First-principles data

GGA-PBEsol run on Pb2HgS2I2(010) [C2/m], 8.9 Å thick film finished: ionization potential = 5.8 eV
r²SCAN+D4 run on Cd3HgS3Se(010) [Cm], 4.2 Å thick film finished: ionization potential = 6.2 eV
r²SCAN run on Ba2CuP2O8(001) [C2/m], 13.2 Å thick film (remark: not the ground state) finished: ionization potential = 5.4 eV
DFT-LDA run on TeSe2 [R-3m], atomically thin sheet, 3 ML finished: ionization potential = 5.5 eV
HISS run on RbSb(001) [P212121], 12.7 Å thick film finished: ionization potential = 2.6 eV
r²SCAN run on InAlPSb(11-20) [P3m1], 8.5 Å thick film finished: ionization potential = 5.2 eV
HISS+SOC run on CsKPdH4(100) [I-4m2], 6.1 Å thick film finished: ionization potential = 5.6 eV
r²SCAN run on Pb3Sn2SeTe4 [Imm2], (100) surface, 4.5 Å film finished: ionization potential = 4.6 eV
r²SCAN run on Na2CdSnS4 [I-4], (100) surface, 9.7 Å film finished: ionization potential = 5.9 eV
r²SCAN run on chalcopyrite CuGaTe2(110) [I-42d], 4.2 Å thick film finished: ionization potential = 5.1 eV
HSE06+D3 run on GeRhTe3 [R-3], atomically thin sheet, 1 ML finished: ionization potential = 5.2 eV
HSEsol run on SiTe [C2], atomically thin sheet, 2 ML (remark: doubtful: this k-mesh is coarse for a metal) finished: ionization potential = 4.5 eV
rVV10 run on Hf2Sn2PtSe10 [Cm], sheet, 1 layer finished: ionization potential = 5.8 eV
r²SCAN run on AlGeO3(10-10) [P-31m], 12.6 Å thick film finished: ionization potential = 6.9 eV
DFT-LDA run on WMo2S6 [Cm], atomically thin sheet, 1 ML finished: ionization potential = 6.1 eV
GGA-PBEsol run on PdAgO2 [C2/m], (100) surface, 5.7 Å film finished: ionization potential = 4.5 eV